Calculated properties

With DFT (PBE), we obtain for AlInN₂ (P3m1, #156) a lowest zone-center optical phonon frequency (negative if imaginary) of 144.4 cm^-1.
Calculations on Ga₂AlP₃ (P3m1, #156) (-1% [0001] uniaxial strain) with GW (G0W0@PBE) yield a calculated Eg (direct) of 2.650 eV.
Calculations on InGa₃Al₂N₆ (Pm, #6) ([010] axis strained by +2%, remaining dimensions unchanged) with DFT (r2SCAN) yield a ΔE vs. the undeformed cell of 4.839 meV/atom and a uniaxial stress (+ tensile, − compressive) of 6.793 GPa.
Calculations on Mo₂CoS₄ (C2/m, #12) (+0.5% (001) biaxial strain) with MACE-MPA-0 (machine-learned potential) yield a ΔE vs. the undeformed cell of 0.440 meV/atom and a mean in-plane stress (negative in compression) of 0.883 GPa.
Calculations on tetragonal HfO₂ with DFT (PBEsol) yield a B0 of 202 GPa. Measurements on HfO2 (PbCl2 type, Pnma) find a bulk modulus of 340 GPa.
With PET-OMAD-S (machine-learned potential), we obtain for B₆Sb (R3̄m, #166) a B0 of 157 GPa.
Calculations on Ba₃Ti₂SnO₉ (Cmmm, #65) (-1.2% [100] uniaxial strain) with DFT (PBE) (remark: doubtful) yield a directionally averaged hole effective mass (harmonic mean) of 1.202 m_0.
Calculations on InBSCl₄ (F4̄3m, #216) with PET-MAD-S 1.6 (machine-learned potential) yield a formation energy per atom of -0.37 eV per atom.